Simulation summary

Task: estimate the LDA result for layered hexagonal (held flat) GaN with Dy on 8.33% of the cation sites (stress-free, one quasi-random Ga44Dy4N48 cell) (remark: not checked against measurements).
Answer: ΔE relative to wurtzite 410.1 meV per formula unit